AcCuTeO$_6$ [P312, No. 149], +3.6% shear deformation between [11$\bar{2}$0] and [0001] by MACE-MPA-0 (machine-learned potential) -> energy relative to the unstrained cell 2.783 meV/atom, shear stress 1.761 GPa
Li$_2$MgCdBiSb [Pmm2, No. 25], +5.4% shear deformation between [001] and [100] by DFT-HSE06 -> calculated smallest direct gap 0.822 eV, energy relative to the unstrained cell 6.526 meV/atom, shear stress 1.522 GPa